[HSE06] near-interface oxygen vacancy in a-Al2O3/a-InGaZn4O7, at a depth of 2.6 Å in amorphous InGaZn4O7 from interface 2, 3-fold coordinated by In (remark: one site in one model): net spin moment (charge state +1) = 1 μB, shortest distance across the vacancy, In-In (charge state +1) = 3.19 Å, largest Hirshfeld spin of one atom, on In (charge state +1) = 0.17 μB
[r2SCAN + a Boltzmann size-effect model] aluminum diboride (AlB2) (#191), single-crystalline, (0001) top surface, I ∥ [11-20], specularity parameter p = 0 at all surfaces (remark: not checked against measurements; its bulk resistivity comes from a calculation that missed its lab check): thin-film resistivity at 295 K (5 nm thick) = 17.2 μΩ cm, thin-film resistivity at 295 K (10 nm thick) = 11.1 μΩ cm, thin-film resistivity at 295 K (20 nm thick) = 7.70 μΩ cm
[ωB97M-V//r2SCAN+rVV10] β-Si3N4(0001) with 6.0 NH2 and 6.0 NH per nm², etch step (*N)2(*NH)Si(NH2) + HF(g) + NH3(g) → (*N)(*NH)SiF(NH2) + *NH + NH3(g) (HF breaking the Si-N back bond (to *N), with NH3 as the proton's relay), 1.50 nm² cell (remark: r2SCAN+rVV10 missed its lab check on barriers): activation barrier (from the adsorbed state) = 1.68 eV, transition-state energy (relative to the separated reactants) = 0.61 eV
[HSE06 on r2SCAN+rVV10 geometries] polar orthorhombic (Pca21) Hf0.5Zr0.5O2 with Ti on 6.25% of the cation sites, film orientation (111), +2% biaxial strain, single quasi-random Hf15Zr15Ti2O64 supercell, lowest unconstrained path located for switching 32 formula units: computed band gap (at the transition state) = 5.0 eV
[r2SCAN] amorphous In-Ga-Zn oxide (In:Ga:Zn = 1:3:6), O atom (bonded to 4 Zn; 3.78 Å from the defect) at interstitial H (charge +1; as a hydroxyl; nearest metals Zn at 2.4 Å, Zn at 2.5 Å, Zn at 2.7 Å, Ga at 2.9 Å and In at 2.9 Å) (remark: such values missed their lab check; a learned potential made the glass): quadrupole coupling C_Q of ¹⁷O = 1.61 MHz, field-gradient asymmetry η = 0.28
[r2SCAN] copper (Cu) (#225), decohesion at a (111) layer of beryllium atoms substituting for copper, beryllium sheet concentration 4.52/nm², equivalent to 1 in every 4 primitive planar cells, neutral supercell, split at an interlayer distance of 2.06 Å: rigid separation energy (at a rigid opening of 0.25 Å) = 0.293 J/m², rigid separation energy (at a rigid opening of 0.45 Å) = 0.729 J/m², rigid separation energy (at a rigid opening of 0.49 Å) = 0.822 J/m², rigid separation energy (at a rigid opening of 0.65 Å) = 1.187 J/m², rigid separation energy (at a rigid opening of 0.9 Å) = 1.696 J/m², rigid separation energy (at a rigid opening of 1.4 Å) = 2.419 J/m²
[ωB97M-V/SMD//B3LYP-D4] transition state 1 of the Si(NH2)2F-NHSiH3 + OH⁻ reaction in water (Si-N cleavage, silicon nitride cluster model), no further explicit waters, etchant at 1 mol/L, associative path; at this point: Si-O forms: Si-N Wiberg bond order (bond to the leaving group) = 0.75, intrinsic atomic orbital charge on the central Si = 1.83 e, intrinsic atomic orbital charge on the leaving N = -1.20 e, Si-O Wiberg bond order (forming bond) = 0.11
[HSE06 ΔSCF on r2SCAN+rVV10 geometries] clean α-Al2O3(0001) surface, C atom (in CH3Al; bonded to 3 H and Al) of reacted AlMe3 (split into CH3Al (on O) and 2 × CH3 (on Al)), adsorbed at an areal density of 0.73/nm² (remark: its lab check passed, but had no case like this; other products may be lower): core-level C 1s binding energy (from the vacuum level of the adsorbate-free surface, calibrated to one measured line) = 288.17 eV
[RPBE//rev-vdW-DF2] Ti(HI)N adsorbed on the N/Ti termination of TiN(100) (remark: the same calculation in rev-vdW-DF2 missed its lab check): formation energy (against Ti(s), HI(g), NH3(g) and H2(g)) = 1.05 eV
[DD-RSH-CAM] diamond-cubic germanium (#227), Cl(i): distance from the Cl atom to its nearest neighbour, Ge (charge +1) = 2.24 Å
[PBEsol] ZrO2:Lu,Ta (6.25 and 6.25 cat%, respectively) in the monoclinic P21/c phase, no applied stress, one SQS realization with cell contents Zr28Lu2Ta2O64 (remark: not checked against measurements): energy relative to the polar Pca21 phase = -49.7 meV per formula unit
[PBEsol + transition-state theory with r2SCAN vibrations] titanium disilicide (TiSi2) (#70), 0.2 at.% Ti-rich, lattice parameters ordered a < b < c (remark: the same calculation in r2SCAN missed its lab check on diffusion in compounds; leaves out a mechanism that could be faster; a lower path may exist): Arrhenius activation energy at 300 °C of the net-transport (not tracer) diffusivity of whole formula units (along b) = 3.47 eV, log10 of the net-transport (not tracer) diffusivity of whole formula units in cm²/s at 100 °C (along b) = -47.5, log10 of the net-transport (not tracer) diffusivity of whole formula units in cm²/s at 300 °C (along b) = -31.2, log10 of the net-transport (not tracer) diffusivity of whole formula units in cm²/s at 400 °C (along b) = -26.6
[LAK on r2SCAN geometries] amorphous In-Ga-Zn oxide (In:Ga:Zn = 5:1:6), O atom (bonded to 4 In; 3.67 Å from the defect) at interstitial H (charge -1; as a hydroxyl; nearest metals Zn at 2.4 Å, Zn at 2.5 Å, In at 2.5 Å, Zn at 2.5 Å and In at 2.9 Å) (remark: such values missed their lab check; a learned potential made the glass; metals trap two of the electrons, and in HSE06 such forms are almost never as stable as charge +1; includes a lasting rearrangement of the glass): quadrupole coupling C_Q of ¹⁷O = -1.87 MHz
[harmonic transition-state theory on RPBE//rev-vdW-DF2] loss of one O atom from adsorbed MoO2Cl2 to the Mo(110) surface, leaving MoOCl2* and O*, at a hydrogen precoverage of 10.7 atoms per nm², simulation cell of 1.12 nm² in the surface plane (remark: the layer rearranges into a higher form than its reference, and a lower one may exist; it may split as it lands; may be too fast, as any rise to the separated fragments isn't counted): log10 of the forward rate constant in s⁻¹ (200 °C) = 12.9, log10 of the forward rate constant in s⁻¹ (300 °C) = 13.0, log10 of the forward rate constant in s⁻¹ (400 °C) = 13.0
[rev-vdW-DF2] alpha-cristobalite SiO2 (101) surface carrying 4.9 × 10¹⁴ single silanols/cm², band of the skeletal bend at Si bonded to three Cl and O (mixed with the antisymmetric Si-Cl stretch of Cl bonded to Si; bend of OH bonded to Hf; one mode per cell) at the reacting site after the step Hf-O-H* + SiCl4 → Hf-O-SiCl3* + HCl (earlier: HfCl4 binds at O-H and loses Cl as HCl, then H2O replaces the grafted group's Cl with OH, releasing HCl (three times)), lateral cell size 1.6 nm² (remark: not checked against measurements; the product may have lower forms): infrared intensity (per cell, field normal to the surface) = 72 km/mol
[PBEsol on HSE06 geometries] silicon-I, (Au(Si)–B(Si)) defect complex, charge 0, spin 1, about C1 symmetry, nucleus: Si with 4 Si at 2.35 to 2.36 Å, 6.81 Å from the atom with the most spin (remark: the ground state is unsure; the isotropic part lacks core polarization): isotropic ²⁹Si hyperfine coupling a = -10.8 MHz, axial ²⁹Si hyperfine coupling b (A∥ = a + 2b) = -1.96 MHz